DFT results

According to LDA, hexagonal W-Ru-Co compound WRuCo (space group P6_3/mmc, #194) has a density of states within about 0.2 eV of the Fermi energy of 0.570 states/eV per atom.

According to PBEsol, trigonal palladium gold antimonide PdAuSb2 (space group P-3m1, #164) has a density of states within about 0.2 eV of the Fermi energy of 0.417 states/eV per atom and an average Fermi velocity of 7.590 10⁵ m/s.

At the HSE06 level, cubic yttrium iridium boride Y2Ir6B (space group Fm-3m, #225) (biaxially strained by -2% in the (001) plane) shows a density of states within about 0.2 eV of the Fermi energy of 0.330 states/eV per atom, a strain energy E_s of 17.65 meV atom⁻¹ and a mean in-plane stress (negative in compression) of -9.749 GPa.

According to HSE06, orthorhombic hafnium iron germanide Hf2FeGe (space group Cmcm, #63) has a density of states within about 0.2 eV of the Fermi energy of 0.340 states/eV per atom, a spin polarization ratio near the Fermi energy of 4.57 % and a maximum site-projected spin moment of 2.211 Bohr magnetons.

At the LDA level, tetragonal Ag-Cu compound AgCu (space group P4/mmm, #123) (-2.25% strain applied along the [110] axis) shows a density of states within about 0.2 eV of the Fermi energy of 0.268 states/eV per atom, an average Fermi velocity of 10.39 10⁵ m/s, a strain energy E_s of 1.412 meV atom⁻¹ and a tension-positive uniaxial stress of -1.535 GPa.

At the LDA level, monoclinic scandium sulfide Sc3S4 (space group C2/m, #12) (biaxially strained by -2.25% in the (010) plane) shows a density of states within about 0.2 eV of the Fermi energy of 0.294 states/eV per atom.

According to r2SCAN, epsilon-Cu3Sn (space group Pmmn) (+1.5% shear strain between [010] and [100]) has a density of states within about 0.2 eV of the Fermi energy of 0.258 states/eV per atom, a strain energy E_s of 0.666 meV atom⁻¹ and a σ_shear of 0.975 GPa.

According to PBEsol, tetragonal Hf-Ru compound Hf2Ru (space group I4/mmm, #139) has a density of states within about 0.2 eV of the Fermi energy of 1.009 states/eV per atom and an average Fermi velocity of 3.302 10⁵ m/s.

At the r2SCAN level, hexagonal niobium gold carbide Nb2AuC (space group P6_3/mmc, #194) (biaxially strained by +3% in the (11-20) plane) shows a density of states within about 0.2 eV of the Fermi energy of 0.515 states/eV per atom, a strain energy E_s of 26.42 meV atom⁻¹ and a mean in-plane stress (negative in compression) of 9.257 GPa.

According to HSEsol, tetragonal Ba-Ag-In-Al compound Ba2AgIn4Al3 (space group P-4m2, #115) (remark: doubtful) has a density of states within about 0.2 eV of the Fermi energy of 0.271 states/eV per atom.

At the PBEsol level, tetragonal palladium silver telluride Pd5Ag2Te (space group I4mm, #107) (+2.4% axial strain along [001] at fixed cross-section) shows a density of states within about 0.2 eV of the Fermi energy of 0.512 states/eV per atom, a strain energy E_s of 5.559 meV atom⁻¹ and a tension-positive uniaxial stress of 4.417 GPa.

At the r2SCAN level, cubic Cu3AsS4 (space group P-43m, #215) (+2% strain applied along the [001] axis) shows a density of states within about 0.2 eV of the Fermi energy of 0.277 states/eV per atom, a strain energy E_s of 1.209 meV atom⁻¹ and a tension-positive uniaxial stress of 1.140 GPa.

At the HISS level, VMo3 (space group Fm-3m) shows a density of states within about 0.2 eV of the Fermi energy of 0.362 states/eV per atom and an average Fermi velocity of 8.518 10⁵ m/s.

At the PBEsol level, NbRu3 (space group I4/mmm) (-1.2% uniaxial strain along [001]) shows a density of states within about 0.2 eV of the Fermi energy of 1.061 states/eV per atom, an average Fermi velocity of 4.416 10⁵ m/s, a strain energy E_s of 1.905 meV atom⁻¹ and a tension-positive uniaxial stress of -3.161 GPa.

According to r2SCAN, CsCl-type HfNi has a density of states within about 0.2 eV of the Fermi energy of 0.816 states/eV per atom, an average Fermi velocity of 5.056 10⁵ m/s and a relative energy vs. the P31m polymorph of 6.880 meV atom⁻¹.

At the HSEsol level, delta-AuSn (space group P63/mmc) (+2% biaxial strain in the (0001) plane) shows a density of states within about 0.2 eV of the Fermi energy of 0.293 states/eV per atom and an average Fermi velocity of 13.07 10⁵ m/s.

At the r2SCAN level, MnCo2B4 (space group Immm) shows a density of states within about 0.2 eV of the Fermi energy of 0.391 states/eV per atom, a spin polarization ratio near the Fermi energy of 12.55 %, a polycrystalline shear modulus in the Voigt-Reuss-Hill approximation of 166.1 GPa, an aggregate Young's modulus Y (VRH) of 413.6 GPa, a maximum site-projected spin moment of 2.160 Bohr magnetons and a Poisson's ratio ν_H in the Hill approximation of 0.245.

At the WC level, hexagonal Hf-Ag-Cu-Zn compound Hf3AgCu2Zn3 (space group P-62m, #189) shows a density of states within about 0.2 eV of the Fermi energy of 0.650 states/eV per atom.

At the PBEsol level, tetragonal La-Co-Pb compound LaCoPb6 (space group P4/mmm, #123) shows a density of states within about 0.2 eV of the Fermi energy of 0.766 states/eV per atom, a c11 of 64.91 GPa, a c12 of 60.18 GPa, a c13 of 39.66 GPa, a c33 of 81.66 GPa and a c44 of -1.29 GPa.

At the TASK level, monoclinic ordered La2Ru2Al0.5Ga0.5 (space group C2, #5) (biaxially strained by -1.2% in the (100) plane) shows a density of states within about 0.2 eV of the Fermi energy of 0.433 states/eV per atom.

At the PBEsol level, orthorhombic Ti-Al-Mo compound TiAlMo5 (space group Fmm2, #42) (at p = 1.5 GPa) shows a density of states within about 0.2 eV of the Fermi energy of 0.720 states/eV per atom.

At the HSE06 level, tetragonal Zr-Au compound ZrAu4 (space group I4/m, #87) (+2% biaxial strain in (001), no Poisson relaxation) shows a density of states within about 0.2 eV of the Fermi energy of 0.254 states/eV per atom, a strain energy E_s of 12.93 meV atom⁻¹ and a mean in-plane stress (negative in compression) of 5.510 GPa.

According to r2SCAN, cubic Hf-Au-Cu-In compound HfAuCuIn (space group F-43m, #216) (in the HfPdCuIn lattice) has a density of states within about 0.2 eV of the Fermi energy of 0.309 states/eV per atom, a polycrystalline shear modulus in the Voigt-Reuss-Hill approximation of 42.94 GPa, an aggregate Young's modulus Y (VRH) of 119.3 GPa, a c11 of 201.1 GPa, a c12 of 167.5 GPa and a c44 of 78.91 GPa.

At the r2SCAN level, TaGe2 (space group P4/nmm) shows a density of states within about 0.2 eV of the Fermi energy of 0.351 states/eV per atom, a polycrystalline shear modulus in the Voigt-Reuss-Hill approximation of 108.4 GPa, an aggregate Young's modulus Y (VRH) of 264.1 GPa, a relative energy vs. the P6222 polymorph of 65.46 meV atom⁻¹, a Poisson's ratio ν_H in the Hill approximation of 0.219 and an isotropic aggregate V_P of 5.308 km/s.

According to PBEsol, h-zirconium ruthenium phosphide (biaxially strained by -1% in the (11-20) plane) (remark: doubtful: the average over energy may be far from the value at the Fermi level itself, and can even change the other way) has a density of states within about 0.2 eV of the Fermi energy of 0.623 states/eV per atom.

According to MS-PBEl, hexagonal Ba-Zn-In compound BaZnIn (space group P-6m2, #187) has a density of states within about 0.2 eV of the Fermi energy of 0.652 states/eV per atom and an average Fermi velocity of 3.992 10⁵ m/s.

According to PBEsol, tetragonal copper cobalt hafnium selenide Cu2CoHfSe4 (space group I-42m, #121) has a density of states within about 0.2 eV of the Fermi energy of 0.394 states/eV per atom, a spin polarization ratio near the Fermi energy of -96.41 % and a maximum site-projected spin moment of 1.989 Bohr magnetons.

According to LAK, B2 scandium antimonide has a density of states within about 0.2 eV of the Fermi energy of 1.083 states/eV per atom.

At the BLYP level, orthorhombic Ca-Pt-Al compound Ca2Pt2Al (space group Immm, #71) (+0.75% strain applied along the [001] axis) shows a density of states within about 0.2 eV of the Fermi energy of 0.431 states/eV per atom, a strain energy E_s of 0.395 meV atom⁻¹ and a tension-positive uniaxial stress of 0.607 GPa.

At the r2SCAN level, tetragonal La-Pd-Al compound LaPd4Al2 (space group I4/mmm, #139) shows a density of states within about 0.2 eV of the Fermi energy of 0.442 states/eV per atom.

At the r2SCAN level, La2Mn2Al2C (space group C2/m) shows a density of states within about 0.2 eV of the Fermi energy of 0.611 states/eV per atom, a spin polarization ratio near the Fermi energy of 29.62 % and a maximum site-projected spin moment of 3.467 Bohr magnetons.

At the PBEsol level, orthorhombic La-Cd compound La3Cd4 (space group Immm, #71) (remark: doubtful) shows a density of states within about 0.2 eV of the Fermi energy of 0.894 states/eV per atom.